{"compound": "wurtzite AlN with Y on 8.33% of the cation sites", "system": "(0001) film at -3% biaxial strain, one quasi-random Al44Y4N48 cell", "method": "DFT-r2SCAN", "remark": "the same calculation in r2SCAN+rVV10 missed its lab check", "electromechanical coupling kt² [%]": 3.4}